First-principles data

compound & space group & case & method & remark & result \\
\hline
Ru2CuAl3 & Cmmm, orthorhombic & (010)-oriented surface, 6.2 Å thin film & PBEsol & - & γ_surf 2.24 J/m2 \\
plumboselite (Pb3SeO5) & - & - & HSE06 & - & calculated minimum direct energy gap 3.578 eV \\
HfTaV2Ge2 & P4mm, tetragonal & neutral Hf vacancy defect, supercell size: 24 atoms, reference: pure elements & r²SCAN+SOC & doubtful: it includes the strain energy of another functional's geometry & defect formation enthalpy ΔH_f 3.73 eV \\
NbRu2Pt & P4/mmm, tetragonal & substitutional Ta on the Nb site, 1 out of 8 & WC & - & N(E) within ~0.4 eV of E_F 0.791 states/eV per atom \\
Tb2O3 & P-3m1, trigonal & - & PBEsol+U & - & maximum atom-resolved spin moment 5.890 μB \\
Fr2AsCl5 & I4mm & Br substituting for Cl (site 2 of 2), 1 in 20 & PBEsol & - & ΔE_sub 0.26 eV \\
BaCaZnBi2 & Cmc2_1, orthorhombic & substitutional Ge on the Bi site (8-fold site), 1 out of 12 & HSE06 & - & ΔE_sub 1.05 eV \\
Au2Cu2Sn3Bi & P3m1, trigonal & - & LDA & doubtful: it includes the strain energy of another functional's geometry & E_f 0.00 eV/atom \\
Co3NiAs3S5 & R3, rhombohedral & - & WC & - & N(E) within ~0.4 eV of E_F 0.541 states/eV per atom \\
La2NiGa6 & Fm-3m, cubic & (111)-oriented surface, 10.2 Å thin film & r2SCAN & - & electron work function 3.80 eV \\
Y2ZnAl & Fm-3m, cubic & - & HSE06 & - & calculated VBM–CBM gap 0.00 eV \\
Hf3S2Se2Te2 & C2, monoclinic & neutral S antisite on the Te site, 27-atom supercell & r²SCAN+D3(BJ) & - & avg. 1NN radial relaxation around the defect (+ outward, − inward) -0.045 Å; largest host-atom relaxation distance 0.062 Å \\
PdAuSnSb & P3m1, trigonal & (11-20)-oriented surface, 6.3 Å thin film & r²SCAN+SOC & doubtful: it includes the strain energy of another functional's geometry & γ_surf 0.80 J/m2 \\
CaO2 & Immm, orthorhombic & (001)-oriented surface, 9.1 Å thin film & PBEsol & - & γ_surf 0.75 J/m2 \\
ZrNb2Te6 & C2/m, monoclinic & sheet, layer count 2 & r²SCAN+rVV10 & doubtful: the cells may differ in a second way, such as a distortion that only some of them made, so their differences needn't come from the stated change & N(E) within ~0.2 eV of E_F 0.651 states/eV per atom \\
ScHfZr2N & P2/m, monoclinic & substitutional Sn on the Zr site, 1 out of 12 & PBEsol & - & N(E) within ~0.4 eV of E_F 0.889 states/eV per atom \\
Ga2GeO5 & Pnnm, orthorhombic & - & PBEsol & - & V/N 12.4 Å3/atom \\
YNi4Ga2Al & R-3m & - & PBEsol & - & a-axis length 4.017 Å; c lattice constant 24.01 Å; ρ_calc 7.277 g cm⁻³; average nearest-neighbor distance 2.428 Å; shortest nearest-neighbor distance 2.299 Å \\
Sr2Zr3O8 & C2/m, monoclinic & - & PBEsol & - & m_e* 1.22 mₑ \\
RhSi2 & Cmce, orthorhombic & neutral Rh vacancy defect, 48-atom cell, Si-rich growth conditions & MACE-MPA-0 (machine-learned potential) & - & defect formation enthalpy ΔH_f 1.07 eV \\
HfZr2Tl6Ga3 & Fmmm & - & PBEsol & - & bulk modulus B 85 GPa \\
LiBa4B3N6 & Im-3m, cubic & - & HSE06 & - & V/N 17.2 Å3/atom \\
Zr2TaSi2 & P4/mbm & Bi substituting for Si, 12.5% Bi & r2SCAN & - & a-axis length 6.936 Å; c lattice constant 3.802 Å; average bond length at the dopant site (9 nearest neighbors) 2.861 Å; relative change in volume per atom 3.826 % \\
LaNiGe2 & Pnma, orthorhombic & (110)-oriented surface, 9.0 Å thin film & HSE06 & - & N(E) within ~0.2 eV of E_F 0.341 states/eV per atom \\